{"compound": "NH2/NH-terminated amorphous Si3N4 (4.3 NH2/nm², 4.3 NH/nm²)", "system": "reaction [C8H17O3P]H* + MoCl5 → [C8H17O3P]MoCl4* + HCl at a full inhibitor layer of octylphosphonic acid (bound by OctPO3H2 + NH2* → PC8H18O3* + NH3; 4.3 per nm²), less one molecule per cell,, surface cell area 1.16 nm²", "method": "r2SCAN+rVV10", "remark": "an unconfirmed saddle; one patch of a glass that a learned potential made; the reference layer relaxed to a lower form; the slab has a lower form", "Bader charge of the reacting H atom at the transition state [e]": 0.49, "Bader charge of the reacting O atom at the transition state [e]": -1.42, "Bader charge of the reacting Mo atom at the transition state [e]": 2.17, "Bader charge of the reacting Cl atom at the transition state [e]": -0.42}
{"compound": "a-SiO2 slab with 4.1 surface OH per nm²", "system": "reaction [C2H3O2]* + HfCp2Cl2 → Cl* + [C2H3O2]Hf(C5H5)2Cl (HfCp2Cl2 = dichlorobis(cyclopentadienyl)hafnium) at a full inhibitor layer of acetic acid (bound by AcOH + OH* → C2H3O2* + H2O; 3.4 per nm²), surface cell area 1.45 nm²", "method": "optB88-vdW//r2SCAN+rVV10", "remark": "not checked against measurements; a spectator ligand has slipped on or left its metal; from a constrained structure, not a true saddle; one patch of a glass that a learned potential made; the slab has a lower form", "transition-state energy (relative to the separated reactants) [eV]": 1.04, "activation barrier (from the adsorbed state) [eV]": 2.21}